First-principles data

Crystal; Symmetry; Case; Method; Remark; ¹¹⁹Sn isotropic hyperfine parameter [MHz]; ¹¹⁹Sn dipolar hyperfine coupling T (A∥ = a_iso + 2T) [MHz]
rutile SnO2; P4_2/mnm, #136; N–N defect pair (NO–NO), charge 0, spin 1, about C2h symmetry, nucleus: Sn with 6 O at 2.06 to 2.07 Å, 3.79 Å from the atom with the most spin, mean of 4 alike; DD-PBE0 on HSE06 geometries; the isotropic part lacks core polarization; 6.46; -0.58